We ran rVV10 on cadmium lead selenide (CdPbSe2) in P4/mmm and found that its lowest optical phonon at the zone centre (negative if imaginary) is 26.16 cm⁻¹. When As2B4InP3 in I-4m2 is calculated with HSE06, the lowest optical phonon at the zone centre (negative if imaginary) is -62.34 cm⁻¹. We ran PBEsol on As3Cs2K2Mg4Sb in I4mm ((001)-plane biaxial strain: -0.75%) and found that its lowest optical phonon at the zone centre (negative if imaginary) is 51.33 cm⁻¹. When Ba2FLaO3 in P4/nmm is calculated with PBEsol, the lowest optical phonon at the zone centre (negative if imaginary) is -111.9 cm⁻¹, the mean electronic relative permittivity is 3.831, the long-wavelength refractive index (mean over directions) is 1.957 and the birefringence (extraordinary less ordinary index) is -0.034.